orthorhombic francium palladium uranium sulfide (Fr2Pd3US6) (space group Fmmm)
functional: r2SCAN+rVV10
average QTAIM atomic volume of Fr: 41.2 Å³
average QTAIM atomic volume of Pd: 19.6 Å³
average QTAIM atomic volume of U: 19.0 Å³
average QTAIM atomic volume of S: 26.8 Å³

tetragonal calcium platinum silver germanide (Ca2Pt4AgGe3) (space group P-4m2)
functional: r2SCAN meta-GGA
average QTAIM atomic volume of Ca: 13.5 Å³
average QTAIM atomic volume of Pt: 24.0 Å³
average QTAIM atomic volume of Ag: 18.1 Å³
average QTAIM atomic volume of Ge: 16.4 Å³

cubic gadolinium iridium indium oxide (Gd16Ir4In4O) (space group F-43m)
functional: r2SCAN meta-GGA
average QTAIM atomic volume of Gd: 22.6 Å³
average QTAIM atomic volume of Ir: 33.9 Å³
average QTAIM atomic volume of In: 34.0 Å³
average QTAIM atomic volume of O: 13.6 Å³

orthorhombic cesium europium iron oxide (CsEuFeO3) (space group Cmcm)
functional: r2SCAN+U
average QTAIM atomic volume of Cs: 36.0 Å³
average QTAIM atomic volume of Eu: 17.6 Å³
average QTAIM atomic volume of Fe: 10.6 Å³
average QTAIM atomic volume of O: 17.6 Å³

Ba2HoInSe5 (space group Cmc21)
functional: r2SCAN+rVV10
average QTAIM atomic volume of Ba: 26.9 Å³
average QTAIM atomic volume of Ho: 16.3 Å³
average QTAIM atomic volume of In: 19.9 Å³
average QTAIM atomic volume of Se: 35.2 Å³

orthorhombic Rb2TeSe2 (space group Cmc21)
functional: r2SCAN+rVV10
average QTAIM atomic volume of Rb: 28.6 Å³
average QTAIM atomic volume of Te: 37.3 Å³
average QTAIM atomic volume of Se: 39.0 Å³

triclinic ordered Hf0.875Ti0.125O2 (space group P-1)
functional: r2SCAN meta-GGA
average QTAIM atomic volume of Hf: 9.8 Å³
average QTAIM atomic volume of Ti: 7.2 Å³
average QTAIM atomic volume of O: 12.3 Å³

monoclinic calcium titanium fluoride (CaTiF6) (space group C2/m)
functional: r2SCAN meta-GGA
average QTAIM atomic volume of Ca: 12.0 Å³
average QTAIM atomic volume of Ti: 6.4 Å³
average QTAIM atomic volume of F: 16.9 Å³

monoclinic Cd3(TeO3)2Br2 (space group C2/m)
functional: r2SCAN+rVV10
average QTAIM atomic volume of Cd: 16.1 Å³
average QTAIM atomic volume of Te: 20.1 Å³
average QTAIM atomic volume of Br: 35.2 Å³
average QTAIM atomic volume of O: 15.0 Å³

hexagonal Ca2Au6Zn9 intermetallic (space group P6/mmm)
functional: r2SCAN meta-GGA
average QTAIM atomic volume of Ca: 14.1 Å³
average QTAIM atomic volume of Au: 24.4 Å³
average QTAIM atomic volume of Zn: 16.6 Å³

CaAuZn (space group Pnma)
functional: r2SCAN meta-GGA
average QTAIM atomic volume of Ca: 14.0 Å³
average QTAIM atomic volume of Au: 31.1 Å³
average QTAIM atomic volume of Zn: 18.2 Å³

trigonal silver lead scandium fluoride (AgPbScF6) (space group P-31c)
functional: r2SCAN meta-GGA
average QTAIM atomic volume of Ag: 20.9 Å³
average QTAIM atomic volume of Pb: 22.8 Å³
average QTAIM atomic volume of Sc: 8.1 Å³
average QTAIM atomic volume of F: 16.2 Å³